First-principles data

| crystal | space group | system | functional | remark | surface energy [J/m^2] |
|---|---|---|---|---|---|
| tantalum niobium germanide TaNb2Ge2 | P4/mbm, No. 127 | (100) face, t_film = 6.8 Å | r²SCAN+SOC | doubtful: it includes the strain energy of another functional's geometry | 2.29 |